{"formula": "orthorhombic Ru3Co2RhAl6", "sg": "Cmmm", "xc": "HSE06", "ΔH_f [eV per atom]": -0.8}
{"formula": "IrGa2O6", "sg": "Pnnm", "xc": "N12", "mean density of states in a window of roughly ±0.4 eV centred on E_F [states/eV per atom]": 0.497}
{"formula": "cubic Ca3Cu4Ga4 (001) surface", "sg": "I-43m", "case": "film thickness 11.1 Å", "xc": "HSE06", "WF [eV]": 4.2}
{"formula": "rhombohedral Ta6Nb", "sg": "R-3", "xc": "PBEsol", "mean atomic volume [Å^3/atom]": 18}
{"formula": "NbPt6Sn", "sg": "P4/mmm", "xc": "r2SCAN+SOC", "mean density of states in a window of roughly ±0.4 eV centred on E_F [states/eV per atom]": 0.583}
{"formula": "LaTe2S", "case": "Va_Te⁰ in a sheet, 32-atom host supercell", "xc": "HISS", "mean density of states in a window of roughly ±0.4 eV centred on E_F [states/eV per atom]": 0.129}
{"formula": "In3GaAl2Sb6", "sg": "P2", "case": "neutral In vacancy (site 2 of 2), 24-atom cell", "xc": "HSE06", "computed widest DOS gap near the Fermi level E_F [eV]": 0.582, "computed energy gap between occupied and unoccupied states [eV]": 0.000}
{"formula": "rhombohedral Mg2ZrNi9", "sg": "R-3m", "case": "Hf_Zr, 1/4 substitution", "xc": "r²SCAN", "remark": "doubtful", "spin polarisation of the electronic states near the Fermi level [%]": -30.72, "total spin moment m_s of the cell [Bohr magnetons]": 9.997, "largest local spin magnetic moment μ_spin [Bohr magnetons]": 0.339}